Computed values

Task: estimate the DFT-HSE06 result for an O–vacancy defect pair (OAs–VAl) in zinc-blende AlAs [#216] (ground-state structure at each charge state q) (remark: the spin is unsure; it may have changed its form; not checked against measurements).
Answer: Ev-referenced 0/-1 charge-state transition energy at -2% biaxial strain in the (001) plane, most favourable orientation 0.560 eV

Q: What does DFT-HSE06 give for Ga-site Cr (CrGa) in zinc-blende GaAs [#216] (ground-state structure at each charge state q) (remark: a charge isn't stable at this strain)?
A: The Ev-referenced +1/0 charge-state transition energy at -2% biaxial strain in the (001) plane, most favourable orientation is -0.083 eV and the Ev-referenced +1/0 charge-state transition energy at +2% biaxial strain in the (001) plane, most favourable orientation is -0.089 eV.